Within r2SCAN+rVV10 on r2SCAN geometries, an excess Bi atom in non-crystalline Si₃N₄ (EF = (E_VBM + E_CBM)/2) (remark: not checked against measurements; a learned potential made the glass; the guest binds to a flaw of the glass in some cells) is found to have a most stable charge state of 1 e.

a-C:H (36% H) containing one added Ru atom (EF = (E_VBM + E_CBM)/2) was studied in PBEsol on r2SCAN geometries (remark: not checked against measurements; the glass is a bond-switching model), where its most stable charge state equals 0.00 e.